Q: What does r²SCAN+SOC give for Ba6Sn2PbGe3 (C2) (remark: doubtful: it includes the strain energy of another functional's geometry)?
A: The formation energy is -0.76 eV/atom.

Task: estimate the r²SCAN result for NbH (No. 66).
Answer: volume 10.4 Å³/atom

Q: What does vdW-DF give for MnFeZn$_4$ (No. 123) (+1.6% uniaxial strain along [100], other dimensions held)?
A: The magnetic moment is 0.90 μB/atom.

Q: What does HSE06+D3 give for AlBrI2 (P-1)?
A: The lowest optical phonon at the zone centre (negative if imaginary) is 15.84 cm⁻¹.

Task: estimate the PBEsol result for La$_5$P$_4$As (No. 71).
Answer: density of states within about 0.4 eV of the Fermi level 0.217 states/eV per atom, shear modulus (Hill average) 45.26 GPa, Young's modulus (Hill average) 113.3 GPa, Poisson's ratio (Hill average) 0.252, longitudinal speed of sound in a polycrystal 4.993 km/s and transverse speed of sound in a polycrystal 2.873 km/s

Q: What does GW (G0W0 from r²SCAN) give for Na$_2$HgSe$_2$ (No. 139) (+0.8% biaxial strain in the (001) plane)?
A: The calculated smallest direct gap is 3.200 eV.

Task: estimate the PBEsol result for Al$_5$P$_3$Se$_3$ (No. 25).
Answer: transverse speed of sound in a polycrystal 3.103 km/s and elastic Debye temperature 365.7 K

Q: What does r²SCAN give for RbCdSb (No. 194)?
A: The hole mass (harmonic mean over directions) is 0.070 m_e.

Q: What does PET-MAD-S 1.6 (machine-learned potential) give for PdSn2 (Pnnm)?
A: The lowest optical phonon at the zone centre (negative if imaginary) is 43.75 cm⁻¹.

Q: What does r²SCAN+rVV10 give for CsFeF$_6$ (No. 166)?
A: The volume is 16.4 Å³/atom.

Q: What does HSE06+BSE give for ZrO$_2$ (No. 29) (-0.5% biaxial strain in the (010) plane)?
A: The refractive index at 589 nm with excitons is 2.346.
Measurements on unstrained ZrO2 (phase not stated) find a refractive index of 2.2 (average index).

Q: What does rev-vdW-DF2 give for rhombohedral Al₄TeSeS₂ (R3m) (pressurized to 4 GPa)?
A: The volume is 22.6 Å³/atom.

Task: estimate the PBEsol result for Sc$_2$HfZn (No. 123).
Answer: elastic Debye temperature 306.3 K

Task: estimate the r²SCAN result for NiCu2Pt (P4/mmm).
Answer: volume 12.2 Å³/atom

Task: estimate the r²SCAN result for SrCu$_2$GaSn (No. 44).
Answer: elastic Debye temperature 266.6 K

Q: What does PBEsol give for Cu$_3$CdZn$_2$Te$_6$ (No. 156)?
A: The bulk modulus is 54 GPa.